carbon dangling bond (three silicon neighbors) with added fluorine near the interface between SiO2 and the polar faces of 4H-SiC (model 2), d = 0.9 Å into 4H-SiC, interface 2: SiO2/C-face 4H-SiC(000-1) by r2SCAN (remark: one site in one model; the site was built around H, so may be tight; a lower structure may be missing; not checked against measurements) → passivation reaction energy (negative if exothermic) exchanging atoms with F2 molecules (Fermi level at mid-gap of 4H-SiC) -2.75 eV, passivation reaction energy (negative if exothermic) from HF, releasing 1/2 H2 (Fermi level at mid-gap of 4H-SiC) 0.07 eV
an N vacancy with added F near the interface of pseudomorphic Al0.25Ga0.75N on GaN(0001), 1.0 Å into the Al0.25Ga0.75N from interface 1, the Ga face, (0001), of GaN against Al0.25Ga0.75N by HSE06 (remark: one site in one model; not checked against measurements) → passivation reaction energy (negative if exothermic) exchanging atoms with F2 molecules (Fermi level at mid-gap of GaN) -4.24 eV, passivation reaction energy (negative if exothermic) from HF, releasing 1/2 H2 (Fermi level at mid-gap of GaN) -1.33 eV
F-decorated V_N near the interface between Si3N4 and the polar GaN surfaces, 1.4 Å inside GaN from interface 1, Si3N4/GaN on the (0001) Ga face by HISS (remark: one site in one model; not checked against measurements) → passivation reaction energy (negative if exothermic) exchanging atoms with F2 molecules (Fermi level at mid-gap of GaN) -4.58 eV, passivation reaction energy (negative if exothermic) from HF, releasing 1/2 H2 (Fermi level at mid-gap of GaN) -1.54 eV
•N≡Ga3 dangling bond with an added F, near the interface of SiO2 on polar-face GaN, 1.0 Å inside GaN from interface 2, SiO2/GaN on the (000-1) N face by HISS (remark: one site in one model; the site was built around H, so may be tight; a lower structure may be missing; the passivant doesn't stay bonded at the defect; the defect moves or rebonds away from this site; not checked against measurements) → passivation reaction energy (negative if exothermic) exchanging atoms with F2 molecules (Fermi level at mid-gap of GaN) -1.32 eV, passivation reaction energy (negative if exothermic) from HF, releasing 1/2 H2 (Fermi level at mid-gap of GaN) 1.72 eV
near-interface V_O–F complex for SiO2 on Si0.75Ge0.25(001) pseudomorphically strained to Si, a-SiO2 side of interface 1, d = 0.4 Å by HISS (remark: one site in one model; not checked against measurements) → passivation reaction energy (negative if exothermic) exchanging atoms with F2 molecules (Fermi level at mid-gap of Si0.75Ge0.25) -3.71 eV, passivation reaction energy (negative if exothermic) from HF, releasing 1/2 H2 (Fermi level at mid-gap of Si0.75Ge0.25) -0.67 eV
an O vacancy with added F near the interface of Al2SiO5 on GaN(0001), 1.1 Å into the amorphous Al2SiO5 from interface 2, the N face, (000-1), of GaN against Al2SiO5 by r2SCAN (remark: one site in one model; a lower structure may be missing; not checked against measurements) → passivation reaction energy (negative if exothermic) exchanging atoms with F2 molecules (Fermi level at mid-gap of GaN) -4.77 eV, passivation reaction energy (negative if exothermic) from HF, releasing 1/2 H2 (Fermi level at mid-gap of GaN) -1.95 eV
O vacancy with added F near the Al2O3/As-terminated In0.5Ga0.5As(001) interface, a-Al2O3, 1.8 Å from interface 1 = upper As-terminated In0.5Ga0.5As(001) surface in contact with Al2O3 by r2SCAN (remark: one site in one model; not checked against measurements) → passivation reaction energy (negative if exothermic) exchanging atoms with F2 molecules (Fermi level at mid-gap of In0.5Ga0.5As) -5.32 eV, passivation reaction energy (negative if exothermic) from HF, releasing 1/2 H2 (Fermi level at mid-gap of In0.5Ga0.5As) -2.50 eV
Si dangling bond with three O back-bonds plus an added F atom near the interface between SiO2 and Si(001), model 2, a-SiO2 side of interface 1, d = 2.6 Å by r2SCAN (remark: one site in one model; the site was built around H, so may be tight; a lower structure may be missing; not checked against measurements) → passivation reaction energy (negative if exothermic) exchanging atoms with F2 molecules (Fermi level at mid-gap of Si) -6.26 eV, passivation reaction energy (negative if exothermic) from HF, releasing 1/2 H2 (Fermi level at mid-gap of Si) -3.44 eV